Computed values

Compound & Symmetry & Functional & Rigidity modulus [GPa] & Elastic modulus (E) [GPa] \\
\hline
VF$_4$ & I4/mmm, #139 & r²SCAN+U+rVV10 & 48 & 111 \\
LiBa$_2$Al(BF$_4$)$_2$F$_6$ & R3, #146 & DFT (r2SCAN) & 20 & 52 \\